Computed values

r2SCAN meta-GGA predicts that Ca2TaIr4Ge3 [P-4m2] has a CIE L* of 74, an a* value of 7, a CIELAB b* of 4 and a C* of 8.
r2SCAN meta-GGA predicts that rhombohedral BaNiPdGa [R3m] has a CIE L* of 77, an a* value of 0.00, a CIELAB b* of 1 and a C* of 1.